First-principles data

ZnO in the NaCl (B1) structure containing 16.7% lithium and 16.7% indium on the metal sites, stress-free, one quasi-random Zn32Li8In8O48 cell / r²SCAN+rVV10 / ECN(O): 5.9 / mean O bond length: 2.145 angstrom
amorphous In-Ga-O with In:Ga = 1:5, In atom (neighbours O at 2.04, 2.09, 2.13, 2.13 and 2.39 Å; nearest metal Ga at 3.12 Å; 2.67 Å from the defect) at an O vacancy (charge +2; the missing O was bonded to 1 In and 2 Ga; nearest metals Ga at 2.5 Å, In at 2.7 Å, In at 3.4 Å, Ga at 3.6 Å and Ga at 3.7 Å) / r²SCAN ΔSCF (remark: not checked against measurements; a learned potential made the glass; includes a lasting rearrangement of the glass; without the cell's charged background, about 0.2 eV higher per unit of positive charge) / E_B(In 3d) − ⟨E_B(In 3d, defect-free film)⟩: 0.43 eV
ZrB2 (space group P6/mmm, hexagonal), Ir_Zr center, rich limits set by the pure elements or spontaneous vacancies, ignoring other compounds / r²SCAN (remark: not checked against measurements; may not be converged with the cell's size) / defect formation energy of dissolved Ir, Zr-rich chemical potentials, bulk Ir reference: 5.46 eV / defect formation energy of dissolved Ir, B-rich chemical potentials, bulk Ir reference: 2.26 eV
GaN, P_N-Be_i complex, charge +1, spin 1/2, about Cs symmetry, nucleus: Ga with 3 N at 1.92 Å and 1 P at 2.24 Å, 4.3 Å from the atom with the most spin / HSE (remark: this charge is never the stable one; the isotropic part lacks core polarization) / ⁶⁹Ga principal hyperfine coupling constant (smallest in magnitude): 169 MHz / intermediate-magnitude principal value of the ⁶⁹Ga hyperfine tensor: 169 MHz / largest-magnitude principal value of the ⁶⁹Ga hyperfine tensor: 193 MHz
an α-In2Se3-type monolayer of AlInS3 (S-Al-S-In-S from the bottom), the polar form is the one with its fourfold metal below, lowest form kept from a search in a 1×1 cell, on the polar form's lattice, space group P3m1 / r²SCAN+rVV10 (remark: not checked against measurements; only roughly relaxed, and may have returned to the polar or another known form) / total energy referenced to the polar state: -5.00 meV per 5-atom cell / magnitude of the electrostatic potential drop across it: 1.97 V / separation of the two outermost atomic planes: 6.03 angstrom
aminated m-HfO2(001) with 3.8 bridging NH2/nm² and 3.8 bridging OH/nm², O atom (bonded to H and C; donating an H bond to N, donating an H bond to O) of intact adsorbed acetylacetone (enol), coverage 0.95 per nm² / PBEsol ΔSCF on r²SCAN+rVV10 geometries (remark: its lab check passed, but had no case like this; the surface is metastable, as it has a lower form; at best metastable, as a reacted form is lower) / O 1s BE (vs. E_vac of the adsorbate-free surface, one-point calibration to experiment): 538.54 eV / ΔE_B(O 1s) relative to the substrate line: 3.72 eV
wurtzite BeO (space group P63mc), Er on Be's site / r²SCAN with HSE06 band edges (remark: an unsure finite-size correction; a charge may not be stable; the host's gap may be too narrow; the carriers probably lie mostly on the host's atoms; this method missed its lab check; 4f levels left out) / (-2/-3) defect level above the top of the valence band: 8.92 eV / (-2/-3) defect level below the bottom of the conduction band: 0.64 eV
bare Mo(110) surface, band of the Zn-C stretch of CH2 bonded to C and Zn (one mode per cell) at the reacting site after the step ZnEt2 → ZnEt* + Et*, 1.1 nm² cell / GGA-PBEsol (remark: the product may have lower forms) / average interatomic distance in the bonds that stretch: 1.964 angstrom